{"compound": "clean TiN(100) surface", "system": "surface N atom (bonded to 5 Ti, and to Si of the adsorbate; 0.2 Å above the adsorbate-free surface's top heavy atom) beside intact adsorbed SiH(NMe2)3, areal coverage of 0.86 per square nanometer", "method": "r2SCAN+rVV10", "shortest bond length N-Ti [Å]": 2.18, "longest bond length N-Ti [Å]": 2.33, "bond length N-Si (to the adsorbate) [Å]": 1.81}